{"compound": "wurtzite AlN", "space_group": "P63mc", "system": "P on Al's site, charge +1, spin 1/2, about Cs symmetry, nucleus: Al with 4 N at 1.87 to 1.95 Å, 3.13 Å from the atom with the most spin, mean of 2 alike", "method": "HSE06", "remark": "this charge is never the stable one; the isotropic part lacks core polarization", "smallest-magnitude principal value of the ²⁷Al hyperfine tensor [MHz]": 12.3, "aluminum-27 A-tensor principal value ranked second by magnitude [MHz]": 12.6, "principal ²⁷Al hyperfine coupling of largest magnitude [MHz]": 16.4}
{"compound": "pair of neutral Ti and As atoms in vacuum", "system": "lowest-lying state found, measured from the free-atom dissociation limit", "method": "scalar-relativistic PBE0", "remark": "not checked against measurements", "interaction energy ΔE_int at 1.2 Å [eV]": 43.74, "interaction energy ΔE_int at 1.3 Å [eV]": 28.00, "interaction energy ΔE_int at 1.4 Å [eV]": 17.44, "interaction energy ΔE_int at 1.5 Å [eV]": 10.53, "interaction energy ΔE_int at 1.6 Å [eV]": 5.873, "interaction energy ΔE_int at 1.8 Å [eV]": 0.346}